Bi8WSb3S16Br4 (space group P-1) was studied in r2SCAN+rVV10, where its magnetic moment equals 0.0 μB per atom.
Within DFT-r2SCAN, Al4OsTb2Si2 (space group I4/mmm) (remark: 4f moments left out) is found to have a magnetic moment of 0.0 μB per atom.